First-principles data

compound  system  theory  remark  result
underdense amorphous InGaZnO4 of density 5.24 g/cm³  O atom (bonded to 1 In and 2 Ga at 1.81 to 2.08 Å), quenched structure 6, no defects  DFT-r2SCAN  such values missed their lab check; a learned potential made the glass  electric quadrupole coupling constant C_Q of the O-17 nucleus 5.11 MHz; EFG asymmetry parameter η 0.22
a-InGaZnO (In:Ga:Zn = 3:1:2)  O atom (bonded to 1 In, 1 Ga and 2 Zn at 1.90 to 2.48 Å), quenched structure 5, no defects  HSE06 on r2SCAN geometries  such values missed their lab check; a learned potential made the glass  electric quadrupole coupling constant C_Q of the O-17 nucleus 3.46 MHz
a-InGaZnO (In:Ga:Zn = 1:1:2)  O atom (bonded to 1 In, 2 Ga and 1 Zn; 2.70 Å from the defect) at interstitial H (charge -1; as H on metal; nearest metals Ga at 1.6 Å, Zn at 2.1 Å, Ga at 2.6 Å, Zn at 2.7 Å and Ga at 3.1 Å)  HSE06 on r2SCAN geometries  such values missed their lab check; a learned potential made the glass; usually not the lowest form at this charge  electric quadrupole coupling constant C_Q of the O-17 nucleus 2.28 MHz
a-InGaZnO (In:Ga:Zn = 4:2:3)  O atom (bonded to 2 In and 2 Zn; 3.93 Å from the defect) at interstitial H (charge -1; as a hydroxyl; nearest metals Ga at 2.2 Å, Zn at 2.2 Å, Ga at 2.5 Å, Zn at 2.6 Å and In at 3.1 Å)  DFT-r2SCAN  such values missed their lab check; a learned potential made the glass; metals trap two of the electrons, and in HSE06 such forms are almost never as stable as charge +1; includes a lasting rearrangement of the glass  electric quadrupole coupling constant C_Q of the O-17 nucleus 2.77 MHz; EFG asymmetry parameter η 0.83
Ga2O3 in the amorphous state  O atom (bonded to 3 Ga at 1.86 to 1.94 Å) (the highest in coupling of 3 such), quenched structure 2, no defects  LAK on r2SCAN geometries  such values missed their lab check; a learned potential made the glass  electric quadrupole coupling constant C_Q of the O-17 nucleus 5.45 MHz
a-InGaZnO (In:Ga:Zn = 5:1:6)  O atom (bonded to 2 In and 1 Ga; 3.89 Å from the defect) at an O vacancy holding two H (charge +2; as one H on metal and a hydroxyl; the missing O was bonded to 1 In and 3 Zn; nearest metals Zn at 1.8 Å, In at 2.0 Å, Zn at 2.4 Å, Zn at 2.4 Å and In at 3.6 Å)  HSE06 on r2SCAN geometries  such values missed their lab check; a learned potential made the glass; includes a lasting rearrangement of the glass  electric quadrupole coupling constant C_Q of the O-17 nucleus 2.52 MHz
a-InGaZnO (In:Ga:Zn = 1:1:4)  O atom (bonded to 4 Zn at 1.87 to 2.14 Å), quenched structure 1, no defects  DFT-r2SCAN  such values missed their lab check; a learned potential made the glass; the sign means little, as η is near 1  electric quadrupole coupling constant C_Q of the O-17 nucleus -3.26 MHz; EFG asymmetry parameter η 0.99
a-InGaZnO (In:Ga:Zn = 1:3:6)  O atom (bonded to 1 Ga and 2 Zn; 2.96 Å from the defect) at an O vacancy holding one H (charge +1; as H on metal; the missing O was bonded to 1 Ga and 3 Zn; nearest metals Zn at 1.7 Å, Zn at 1.9 Å, Zn at 2.2 Å, Ga at 2.9 Å and Zn at 2.9 Å)  HSE06 on r2SCAN geometries  such values missed their lab check; a learned potential made the glass  electric quadrupole coupling constant C_Q of the O-17 nucleus 5.73 MHz
a-InGaZnO (In:Ga:Zn = 2:2:1)  O atom (bonded to 2 In and 2 Ga; 3.41 Å from the defect) at interstitial H (charge -1; as a hydroxyl; nearest metals Ga at 2.5 Å, In at 2.7 Å, Ga at 3.2 Å, In at 3.2 Å and Ga at 3.5 Å)  LAK on r2SCAN geometries  such values missed their lab check; a learned potential made the glass; it may ionize in a larger cell; metals trap two of the electrons, and in HSE06 such forms are almost never as stable as charge +1; includes a lasting rearrangement of the glass  electric quadrupole coupling constant C_Q of the O-17 nucleus 2.63 MHz
indium gallium oxide (amorphous, 1 In per 2 Ga)  O atom (bonded to 2 In and 1 Ga at 1.86 to 2.19 Å), quenched structure 1, no defects  r2SCAN with semicore states  such values missed their lab check; a learned potential made the glass  electric quadrupole coupling constant C_Q of the O-17 nucleus 4.17 MHz
a-InGaZnO (In:Ga:Zn = 2:1:1)  O atom (bonded to 3 In; 3.08 Å from the defect) at interstitial H (charge -1; as a hydroxyl; nearest metals Zn at 2.5 Å, Zn at 2.6 Å, Ga at 2.7 Å, In at 2.8 Å and Ga at 3.0 Å)  HSE06 on r2SCAN geometries  such values missed their lab check; a learned potential made the glass; the structure isn't a minimum in HSE06; metals trap two of the electrons, and in HSE06 such forms are almost never as stable as charge +1; includes a lasting rearrangement of the glass; the sign means little, as η is near 1  electric quadrupole coupling constant C_Q of the O-17 nucleus 4.20 MHz
indium zinc oxide (amorphous, 1 In per 1 Zn)  O atom (bonded to 2 In and 1 Zn; to 2 In and 2 Zn without the defect; 3.07 Å from the defect) at an O vacancy (charge 0; the missing O was bonded to 1 In and 3 Zn; nearest metals Zn at 1.4 Å, Zn at 1.8 Å, Zn at 1.9 Å, In at 2.3 Å and Zn at 3.0 Å)  DFT-r2SCAN  such values missed their lab check; a learned potential made the glass  electric quadrupole coupling constant C_Q of the O-17 nucleus 3.28 MHz; EFG asymmetry parameter η 0.68
In2O3 in the amorphous state  O atom (bonded to 4 In; 3.92 Å from the defect) at interstitial H (charge -1; as H on metal; nearest metals In at 1.8 Å, In at 2.0 Å, In at 2.5 Å, In at 3.3 Å and In at 3.7 Å)  DFT-r2SCAN  such values missed their lab check; a learned potential made the glass; usually not the lowest form at this charge  electric quadrupole coupling constant C_Q of the O-17 nucleus -2.64 MHz; EFG asymmetry parameter η 0.65
indium zinc oxide (amorphous, 2 In per 1 Zn)  O atom (bonded to 4 In; 2.60 Å from the defect) at an O vacancy (charge +2; the missing O was bonded to 3 In and 1 Zn; nearest metals Zn at 1.9 Å, In at 2.3 Å, In at 2.6 Å, In at 2.7 Å and In at 3.2 Å)  DFT-r2SCAN  such values missed their lab check; a learned potential made the glass  electric quadrupole coupling constant C_Q of the O-17 nucleus 4.23 MHz; EFG asymmetry parameter η 0.40
indium gallium oxide (amorphous, 1 In per 1 Ga)  O atom (bonded to 1 In and 2 Ga; to 1 In and 3 Ga without the defect; 2.20 Å from the defect) at an O vacancy holding two H (charge +2; as one H on metal and a hydroxyl; the missing O was bonded to 1 In and 2 Ga; nearest metals In at 2.0 Å, Ga at 2.2 Å, Ga at 2.2 Å, Ga at 3.2 Å and In at 3.3 Å)  HSE06 on r2SCAN geometries  such values missed their lab check; a learned potential made the glass; the structure isn't a minimum in HSE06  electric quadrupole coupling constant C_Q of the O-17 nucleus 4.34 MHz